Calculated properties

With r2SCAN+rVV10, we obtain for a shorted capacitor of monoclinic (P21/c) HfO2 (001) between Rh(110) electrodes (8 cation planes thick, clamped to the polar phase's lattice, twofold axis a along the polar phase's long axis, fcc Rh strained to fit the film, abrupt single-domain model, at the narrower of its two interfaces) (remark: not checked against measurements) an O(film)–Rh(electrode) contacts per unit interface area of 8.9 per nm², a length of the shortest contact between oxygen in the film and rhodium in the electrode of 1.97 Å, an average length of interfacial contacts between O atoms of the film and Rh atoms of the electrode of 2.13 Å, a Hf(film)–Rh(electrode) contacts per unit interface area of 21.7 per nm², a length of the shortest contact between hafnium in the film and rhodium in the electrode of 2.75 Å and an average length of interfacial contacts between Hf atoms of the film and Rh atoms of the electrode of 3.26 Å.